Calculated properties

[N12] C16H10ZnN4O2 [P-1], at 2 GPa (remark: doubtful): CBM effective mass = 5.97 m_e
[r2SCAN+D3(BJ)] Bi₂Ag₂O₂SSe [P4mm, tetragonal]: CBM effective mass = 0.24 m_e
[DFT-r2SCAN] NaBaHgBi [F-43m]: CBM effective mass = 0.19 m_e
[r2SCAN+D3(BJ)] C₆Cl₄O₂ [P2₁/c, monoclinic], biaxially strained by -0.75% in the (001) plane (remark: doubtful): CBM effective mass = 3.61 m_e
[DFT-PBEsol] TlKGe₂H₆ [Pm, monoclinic]: CBM effective mass = 0.37 m_e
[r2SCAN+D3(BJ)] cytosine monohydrate (C₄H₇N₃O₂) (remark: doubtful): CBM effective mass = 7.64 m_e
[rVV10] C₂₀H₁₀N₄O₂ [P-1, triclinic]: CBM effective mass = 1.91 m_e
[HSE06+D3] C₆H₃I₂NO₃ [P-1, triclinic]: CBM effective mass = 3.67 m_e